C interstitial at the Σ5 (310)[001] symmetric tilt grain boundary in CsCl-type RhAl (solute coverage of one atom per 0.84 nm²) was studied in r²SCAN (remark: not checked against measurements), where its Rice-Wang change in the work of separation per solute atom (negative if embrittling) (solute left where the cleavage finds it) equals 0.25 eV, its change in the work of separation per area (solute left where the cleavage finds it) equals 0.05 J/m² and its free-surface segregation energy from an interstitial site in bulk RhAl (negative if bound) (solute left where the cleavage finds it) equals -2.72 eV.

Within GGA-PBEsol, germanium at the Σ5 (310)[001] symmetric tilt grain boundary in fcc copper (solute coverage of one atom per 0.81 nm²) (remark: only its sign in r2SCAN was checked against measurements) is found to have a Rice-Wang change in the work of separation per solute atom (negative if embrittling) (solute left where the cleavage finds it) of -0.49 eV.